Computed values

## RaZnOS [Cmcm]
r2SCAN meta-GGA results
volume: 21 Å³ per atom